DFT results

* ScHf₄Ti (Amm2, No. 38), biaxially strained by +1.2% in the (100) plane: GGA-PBEsol cell volume per atom 21.2 Å³/atom
* Na3Li3TePo2 (Imm2), +2.25% uniaxial strain along [001], other dimensions held: HISS+SOC calculated lowest direct band-gap energy E_dir 2.041 eV
* RhCoPd₂As₂ (P4̄m2, No. 115): PET-OMat-S (machine-learned potential) (remark: without LO-TO splitting) ω_max(Γ) 278 cm-1
* Pt₂AgGa (P4/mmm, No. 123): GGA-PBEsol DOS within ~0.2 eV of EF 0.230 states/eV per atom, Fermi velocity averaged over the Fermi surface 10.53 10⁵ m/s, VRH shear modulus G 58.29 GPa, Young's modulus (Voigt–Reuss–Hill average) 158.7 GPa, elastic tensor component C11 290.7 GPa, elastic tensor component C12 121.1 GPa
* MgZrZnSn (Pmmm): r²SCAN DOS within ~0.2 eV of EF 0.327 states/eV per atom, Fermi velocity averaged over the Fermi surface 6.761 10⁵ m/s, unscreened plasma energy averaged over polarisation directions 4.918 eV, (ρλ)_avg over directions 17.32 10⁻¹⁶ Ω m²
* Ti3Si4C7 (R3m), -2% biaxial strain in the (10-10) plane: r²SCAN (remark: without LO-TO splitting) ω_max(Γ) 904 cm-1
* CsReCl₆ (R3̄, No. 148): PET-OMat-S (machine-learned potential) min. optical phonon freq. at Γ (imag. as negative) 28.53 cm-1
* CdZn4O5 (C2/m): SCAN+rVV10 calculated bandgap 0.93 eV
* BaS₃ (Aea2, No. 41), +2.4% strain applied along the [010] axis: GGA-PBEsol strain-induced change in total energy 1.524 meV/atom, stress along the uniaxial loading direction (positive for tension) 0.781 GPa
* In₂AlGaSe₆ (P1, No. 1), under 2 GPa: GGA-PBEsol calculated bandgap 0.92 eV
* LiCuSc2S4 (I-42m): SevenNet-0 (machine-learned potential) B0 50 GPa
* Ga2Al5P4As3 (R3m): rev-vdW-DF2 calculated bandgap 1.18 eV